crystal; symmetry; system; functional; volume per atom [A^3/atom]
RbCdInI₄Br₂; C2; -1.5% isotropic strain within the (001) plane; PBEsol; 41